DFT results

| Compound | Symmetry | System | measured | Functional | Remark | Result |
|---|---|---|---|---|---|---|
| tetragonal TaCuF₆ | No. 132 | - | - | r²SCAN | - | incompressibility 54 GPa |
| monoclinic Y₆P₂SbAs₃ | No. 8 | - | - | PBEsol | - | V/N 23.9 Å^3/atom |
| 9R perovskite barium metasilicate | - | - | BaSiO3 (P212121): density = 4.4 g/cm³ | HSE06 | - | a 5.535 Å; unit-cell parameter c 19.93 Å; density 6.032 g/cm3; avg. NN distance rNN 2.003 Å; minimum first-shell distance around O 1.785 Å; longest O–X distance (X = first-shell neighbor) 1.854 Å |
| orthorhombic Cd₃STe₂ | No. 44 | -3% biaxial strain in the (001) plane, other dimensions held | - | r²SCAN | - | effective mass of electrons 0.11 mₑ |
| trigonal Ga₂Co₃Mn | No. 164 | at 1.5 GPa | - | r²SCAN | - | a 4.016 Å; unit-cell parameter c 9.868 Å; density 8.943 g/cm3; avg. NN distance rNN 2.428 Å; minimum first-shell distance around Mn 2.446 Å; longest Mn–X distance (X = first-shell neighbor) 2.517 Å |
| trigonal Mo₃NbSe₆Te₂ | No. 156 | - | - | HSE06+D3(BJ) | - | mean density of states in a window of roughly ±0.4 eV centred on EF 0.203 states/eV per atom |
| rhombohedral NbTi₃C₂N₂ | No. 160 | - | - | SCAN+rVV10 | - | mean density of states in a window of roughly ±0.2 eV centred on EF 0.355 states/eV per atom |
| tetragonal Co₄WTi₅ | No. 123 | - | - | r²SCAN | - | mean density of states in a window of roughly ±0.2 eV centred on EF 0.970 states/eV per atom |
| rhombohedral InCdSbS | No. 160 | - | - | PBEsol | - | a 4.411 Å; unit-cell parameter c 21.24 Å; density 5.305 g/cm3; avg. NN distance rNN 2.613 Å |
| triclinic HgAu₂SiSeTe₃ | No. 1 | - | - | EV93 | - | harmonic mean of the directional hole effective masses 0.476 mₑ |
| orthorhombic Ga₂Ba₃Ge₂ | No. 71 | - | - | HSE06 | - | calculated E_gap 0.00 eV |
| TaMo3S5Te3 | Pm | - | - | MACE-MPA-0 (machine-learned potential) | doubtful: it includes the strain energy of another functional's geometry | heat of formation -0.65 eV atom⁻¹ |
| tetragonal Zn₂CaSi₂ | No. 139 | - | - | r²SCAN | doubtful | V/N 17.9 Å^3/atom |
| tetragonal AgWHf | No. 129 | - | - | PET-OMAD-S (machine-learned potential) | - | V/N 17.5 Å^3/atom |
| CrSeBr | C2/m | on the lattice of CrTeBr | - | rVV10 | - | net magnetic moment μ 1.00 μB per atom |
| rhombohedral SnMg₃Se₂Te₂ | No. 160 | +2.4% biaxial strain in the (11-20) plane | - | PET-MAD-S 1.6 (machine-learned potential) | - | V/N 25.8 Å^3/atom |
| orthorhombic Ru₃Al₂NiPt₄ | No. 38 | - | - | HISS | - | calculated E_gap 0.00 eV |
| orthorhombic W₃Ti₅CN₃ | No. 44 | at 2 GPa | - | r²SCAN | - | V/N 12.3 Å^3/atom |
| cubic PbUSr₂O₆ | No. 225 | - | - | PBEsol | without LO-TO splitting | highest Γ-point phonon frequency 733 cm⁻¹ |
| rhombohedral NiCoS₃ | No. 148 | - | - | optB88-vdW | - | mean density of states in a window of roughly ±0.2 eV centred on EF 0.763 states/eV per atom |
| orthorhombic OsB2 | Pmmn | - | - | RPA@PBEsol | doubtful: it includes the strain energy of another functional's geometry | heat of formation -0.19 eV atom⁻¹ |
| tetragonal Pt₃Ni₅ | No. 119 | - | - | EAM (force field) | - | V/N 12.0 Å^3/atom |
| CaZn5Se2Te4 | P3m1 | - | - | PBEsol0 | - | calculated Eg (direct) 2.154 eV |
| tetragonal NiPdCo₂Fe₄ | No. 99 | - | - | PBEsol | - | V/N 11.5 Å^3/atom |